a-InGaZnO4 obtained at a quenching rate of 3 K ps⁻¹, H atom (neighbours Zn at 1.81 Å (which has 4 O), In at 1.89 Å (5 O); nearest O at 2.72 and 2.76 Å) at an O vacancy holding one H (charge +1; as H on metal; the missing O was bonded to 2 In, 1 Ga and 1 Zn; nearest metals In at 2.1 Å, Zn at 2.2 Å, Ga at 2.2 Å, In at 2.8 Å and Ga at 3.3 Å) by r2SCAN meta-GGA (remark: such values missed their lab check, which had only other elements; a learned potential made the glass; includes a lasting rearrangement of the glass) -> nuclear quadrupole coupling constant C_Q of ²H 0.054 MHz, quadrupolar asymmetry parameter ηQ 0.21